When FeTaTeSe<sub>2</sub> in Pm is calculated with rev-vdW-DF2 (remark: not the ground state; doubtful: it includes the strain energy of another functional's geometry), the E<sub>mix</sub> (ref. FeTaTe<sub>3</sub> and FeTaSe<sub>3</sub>, both P21/m) is 21.26 meV per atom.